With HSE06-D3(BJ) on r2SCAN+rVV10 geometries, we obtain for one Ar atom on suspended graphene with a hexagonal hexavacancy whose 6 edge carbons are substituted with N (remark: r2SCAN+rVV10 missed its lab check on the few such cases measured) a ΔE$_{ads}$ in the physisorption well (negative when bound) of -0.140 eV. Calculations on H2 adsorbed on a full inhibitor layer of bis(dimethylamino)dimethylsilane (bound by SiMe2(NMe2)2 + H* → SiC4H12N* + C2H7N; 0.7 per nm²) on methylated amorphous SiO$_2$ as a model for SiOCH, with 2.8 Si–CH$_3$ nm⁻² and 1.4 OH nm⁻² (1.45 nm² periodic slab, gas held at 10 Pa) with transition-state theory on ωB97M-V//r2SCAN+rVV10 (remark: r2SCAN+rVV10 missed its lab check on layers' densities and losses; one patch of a glass that a learned potential made; the slab may have a lower form) yield a common logarithm of the fraction of sites occupied by the intact molecule at equilibrium at 250 °C, disregarding reactions of -7.4. Calculations on a Zn atom (bonded to 4 O; 2.60 Å from the defect) at an O vacancy (charge 0; the missing O was bonded to 1 In and 2 Zn; nearest metals In at 1.7 Å, Zn at 1.7 Å, Zn at 2.6 Å, In at 3.5 Å and In at 3.6 Å) in In-Zn-O in the amorphous phase (In:Zn at. ratio 5:1) with r2SCAN (remark: such values missed their lab check; a learned potential made the glass) yield a QCC C_Q for Zn-67 of -26.0 MHz and an electric field gradient asymmetry parameter of 0.82. With HSE06, we obtain for interstitial O in amorphous Ga-Zn oxide (Ga:Zn = 1:2) (at a site where it rests at charge 0 as a peroxide ion, with O bonded to Zn at 1.97 Å, Ga at 2.21 Å, Zn at 2.24 Å, and O bonded to Zn at 1.93 Å, Zn at 2.00 Å, Fermi level at the conduction band minimum, against ½O2) (remark: a learned potential made the glass; not checked against measurements, and a related check on crystals missed; one site in one model; includes a lasting rearrangement of the glass) a charged-state formation energy (q = -2) of -1.30 eV. Calculations on Cl in place of one Ti atom 4.2 Å below the TiN(100) surface with RPBE on rescaled rev-vdW-DF2 geometries (remark: the same calculation in rev-vdW-DF2 missed its lab check on pure metals; run without spin, though it may be magnetic) yield an energy to replace one titanium atom with chlorine, referred to gaseous HCl less half a molecule of H$_2$ and to solid titanium of 8.90 eV. With RPBE//rev-vdW-DF2, we obtain for the reaction IrCp(CO)2(g) + 2 Al(C2H5)3(g) → IrAl(s) + AlCp(g) + 3 C2H4(g) + 3 C2H6(g) + 2 CO(g) (remark: this method missed its lab check, putting depositions too far uphill) a ΔE$_{rxn}$ (electronic) of -0.05 eV, a ΔG$_{rxn}$ (200 °C, each gas at 1 bar) of -3.96 eV, a ΔG$_{rxn}$ (300 °C, each gas at 1 bar) of -4.72 eV and a ΔG$_{rxn}$ (400 °C, each gas at 1 bar) of -5.45 eV. With LC-ωPBE-D3(BJ)/SMD//B3LYP-D4, we obtain for the oxidation of the Si–Ge bond in the SiGe cluster model Si(GeH$_3$)$_3$-GeH$_3$ by HO$_2$⁻ in water (with 3 extra water molecules treated explicitly, 1 mol L⁻¹ etchant, oxidation via a multistep mechanism) (remark: this method missed its lab check) a ΔG(separated reactants → reactant complex) at 25 °C of 16.5 kJ/mol, a free energy of the Si–O bond-forming transition state TS1 relative to the isolated reactants at 25 °C of 49.8 kJ/mol, a ΔG(INT) vs. separated reactants (adduct, 25 °C) of 38.9 kJ/mol, a G$_{rel}$ of TS2 (Ge–O formation, Si–Ge and O–O scission, 25 °C, zero at isolated reactants) of 103.1 kJ/mol and a Gibbs free energy of the product complex relative to the separated reactants at 25 °C of -391.4 kJ/mol. Calculations on (Nb, N) co-substituted perovskite SrHfO$_3$ (1 Nb on Hf sites and 1 N on O sites per 8 formula units) (most favorable arrangement found, P1 symmetry, no external stress) with DD-PBE0 on r2SCAN+rVV10 geometries (remark: not checked against measurements) yield a computed energy gap of 4.78 eV.